Simulation summary

Q: What does r2SCAN+rVV10 give for the band of the O-H stretch of weakly hydrogen-bonded OH bonded to Si (one mode per cell) at the reacting site after the step Zn-O-H* + Hf(NMe2)4 → Zn-O-Hf(NMe2)3* + HNMe2 (earlier: ZnMe2 binds at O-H and loses Me as CH4, then H2O replaces the grafted group's Me with OH, releasing CH4) on α-cristobalite SiO2(101) with 4.9 single silanols per nm² (1.6 nm² cell) (remark: not checked against measurements; the product may have lower forms)?
A: The infrared intensity (per cell, field normal to the surface) is 17 km/mol.